r2SCAN+D3, Reuss's bound, as under hydrostatic pressure run on hcp Cd (P63/mmc) finished: bulk modulus B0 = 46 GPa [measured: bulk modulus 46.7 GPa (hcp)]
vdW-DF2 run on Ir2S3 (Pbcn, #60) finished: V/N = 17.6 Å³ per atom